- the reaction SiH2I2* → SiH2I* + I* on Si-terminated CoSi2(111) precovered with 6.3 CH2CHCH2 per nm², 1.12 nm² cell: rev-vdW-DF2 (remark: not checked against measurements; the surface itself rearranges; the layer rearranges into a higher form than its reference, and a lower one may exist; the search may have missed a lower arrangement of the layer) reaction energy with each species adsorbed separately 1.49 eV